First-principles data

r²SCAN predicts that Li4CaEuPb2 (space group P4/mmm) has a theoretical density of 5.97 g/cc, an energy relative to competing phases of 3 meV atom⁻¹, a cohesive energy of the solid of 2.54 eV/atom and a DOS at the Fermi level of 0.06 per eV per atom. r²SCAN predicts that LiSr2F4 (space group P-3m1) has an E_f of -3.60 eV/atom. r²SCAN gives TlGdCuI5 (space group C2/c) an E_f of -1.01 eV/atom. r²SCAN predicts that TlBF4 (space group Fm-3m) has an E_f of -2.73 eV/atom. PBE gives CrPtAu (space group P4mm) a theoretical density of 15.74 g/cc, an energy relative to competing phases of 60 meV atom⁻¹, a cohesive energy of the solid of 4.40 eV/atom and a DOS at the Fermi level of 0.65 per eV per atom. r2SCAN+rVV10 gives LaMg2RuO6 (space group C2/m) a theoretical density of 4.85 g/cc, an energy relative to competing phases of 86 meV atom⁻¹ and a cohesive energy of the solid of 5.68 eV/atom. r2SCAN+U predicts that K4Mn3F12 (space group P2/m) (remark: the magnetic order is undecided) has a maximum local magnetic moment of 4.19 Bohr magnetons, a saturation magnetic polarisation Js of 0.00 T and an energy of the lowest non-ferromagnetic order relative to the ferromagnetic state of -19 meV per magnetic atom. RPBE gives U2Co5B4 (space group Fmmm) (compare: mixture) a V_RPBE of 11.31 Å³/atom, a RPBE enthalpy of formation ΔHf at 0 K of -0.379 eV/atom and a maximum local magnetic moment (RPBE) of 1.01 Bohr magnetons. r²SCAN gives Cs4O(CO3) (space group Cmc21) an E_f of -1.58 eV/atom. r²SCAN gives Pd2Pt4Cu3Zn3 (space group P4/mmm) (spin-restricted) an E_f of -0.41 eV/atom. PBE predicts that Gd2NiAu (space group Fm-3m) has a volume of 22.3 Å³/atom. r²SCAN gives PN2 (space group Pa-3) a volume of 8.8 Å³/atom. r2SCAN+D4 predicts that SbSBr3Cl6 (space group R-3m) has a theoretical density of 3.16 g/cc and an energy relative to competing phases of 30 meV atom⁻¹. PBEsol predicts that Ti2V3Cu (space group R-3m) has an E_f of 0.00 eV/atom. r2SCAN+rVV10 predicts that RhSCl (space group R3m) has a theoretical Eg (direct) of 1.84 eV. In experiments on MgSe (F-43m), the band gap is 4.05 eV (zinc blende, 300 K). HSE06+D3 gives B3 magnesium selenide a theoretical band-gap energy of 3.81 eV. HSE06 gives MgBe2H6 (space group C2) an E_f of -0.09 eV/atom. r2SCAN+rVV10 gives titanous chloride (space group P-1) a maximum local magnetic moment of 0.76 Bohr magnetons, a saturation magnetic polarisation Js of 0.06 T and an energy of the lowest non-ferromagnetic order relative to the ferromagnetic state of 2 meV per magnetic atom. HSE06 gives AgBiO2 (space group P21/m) a theoretical Eg (direct) of 3.08 eV and a theoretical density of 7.81 g/cc. r²SCAN gives YCuS2 (space group Pnma) an E_f of -1.61 eV/atom. r2SCAN+rVV10 gives thallous hexafluorophosphate (space group R-3m) an E_f of -2.73 eV/atom. In experiments on KMnF3 (Pm-3m), the density is 3.38 g/cm³ (perovskite, X-ray density). HSE06 gives cubic perovskite potassium trifluoromanganate a theoretical Eg (direct) of 5.20 eV and a theoretical density of 3.36 g/cc. PBE predicts that Cu5Ge2S7 (space group C2) has a volume of 18.6 Å³/atom. an optimally tuned hybrid (PBE-based, with a spin-orbit correction) gives Cs2SnO2F2 (space group I4/mmm) a theoretical Eg^dir − Eg (optimally tuned hybrid) of 0.92 eV.